First-principles data

Compound	Symmetry	Theory	Remark	Result
RaSiN2	Cmce	HSE	-	theoretical lowest direct bandgap 3.91 eV; theoretical Eg (with SOC) 3.82 eV; theoretical lowest direct bandgap including spin-orbit interaction 3.92 eV
Ag2Sc2NpSe6 (silver scandium neptunium selenide)	C2/m	HSE	-	theoretical lowest direct bandgap 1.81 eV
NaBaTbCl6 (sodium barium terbium chloride)	P-31c	HSE	4f levels left out	theoretical lowest direct bandgap 6.76 eV
Na3MnH8 (sodium manganese hydride)	I-42m	HSE	-	theoretical lowest direct bandgap 3.81 eV; theoretical Eg (with SOC) 3.43 eV
CaIrO4 (calcium iridium oxide)	Pc	HSE	-	theoretical lowest direct bandgap 1.07 eV
Na2SrUBr8	P2/m	HSE	-	theoretical lowest direct bandgap 2.97 eV
AuSiP	R3m	GW (G0W0 from r2SCAN)	-	theoretical lowest direct bandgap 1.77 eV; quasiparticle weight at the valence band maximum 0.78; CBM quasiparticle weight Z 0.80; theoretical Eg (with SOC) 1.40 eV; theoretical lowest direct bandgap including spin-orbit interaction 1.55 eV
LiAcSbH	P3m1	HSE	-	theoretical lowest direct bandgap 1.97 eV; theoretical Eg (with SOC) 1.89 eV; theoretical lowest direct bandgap including spin-orbit interaction 1.89 eV
YBi3O6 (yttrium bismuth oxide)	R-3	GW (G0W0 from r2SCAN)	-	theoretical lowest direct bandgap 3.93 eV; quasiparticle weight at the valence band maximum 0.76; CBM quasiparticle weight Z 0.81; theoretical Eg (with SOC) 3.58 eV; theoretical lowest direct bandgap including spin-orbit interaction 3.66 eV
HfZrO4 (hafnium zirconium oxide)	P21	HSE	-	theoretical lowest direct bandgap 5.85 eV; theoretical Eg (with SOC) 5.68 eV; theoretical lowest direct bandgap including spin-orbit interaction 5.84 eV
LiGaCl3 (lithium gallium chloride)	Pnma	HSE	-	theoretical lowest direct bandgap 5.16 eV; theoretical Eg (with SOC) 5.07 eV
Fr3PoF8	I-42m	HSE	-	theoretical lowest direct bandgap 2.36 eV
KMgAsSe3	P21/m	HSE	-	theoretical lowest direct bandgap 1.99 eV; theoretical Eg (with SOC) 1.59 eV
MnPtO4 (manganese platinum oxide)	I41md	HSE	-	theoretical lowest direct bandgap 1.48 eV; theoretical Eg (with SOC) 1.28 eV
Bi2GeS4	Pnma	HSE	-	theoretical lowest direct bandgap 1.45 eV; theoretical Eg (with SOC) 0.97 eV; theoretical lowest direct bandgap including spin-orbit interaction 1.06 eV
TlMnRuO6 (thallium manganese ruthenium oxide)	P312	HSE	-	theoretical lowest direct bandgap 2.18 eV
KTlIn2Te4 (potassium thallium indium telluride)	I422	r2SCAN+rVV10	-	theoretical lowest direct bandgap 1.68 eV; theoretical Eg (with SOC) 1.29 eV
Tl2MgGeCl6	R-3	HSE	-	theoretical lowest direct bandgap 4.37 eV; theoretical Eg (with SOC) 4.14 eV; theoretical lowest direct bandgap including spin-orbit interaction 4.34 eV
SrF2 (strontium fluoride)	P-62m	HSE	-	theoretical lowest direct bandgap 9.04 eV; theoretical Eg (with SOC) 9.01 eV
C15H11NO3	P-1	r2SCAN+rVV10	-	theoretical lowest direct bandgap 3.00 eV
RbNaTlSb	R3m	HSE	-	theoretical lowest direct bandgap 1.36 eV; theoretical Eg (with SOC) 0.61 eV; theoretical lowest direct bandgap including spin-orbit interaction 0.95 eV
GdAgW2O8 (gadolinium silver tungsten oxide)	C2/m	HSE	-	theoretical lowest direct bandgap 4.51 eV; theoretical Eg (with SOC) 4.40 eV
C6H5N5	P-1	HSE	-	theoretical lowest direct bandgap 4.86 eV; theoretical Eg (with SOC) 4.84 eV
Na2SrHgSb2 (sodium strontium mercury antimonide)	Pmc21	HSE	-	theoretical lowest direct bandgap 0.27 eV; theoretical Eg (with SOC) 0.09 eV; theoretical lowest direct bandgap including spin-orbit interaction 0.09 eV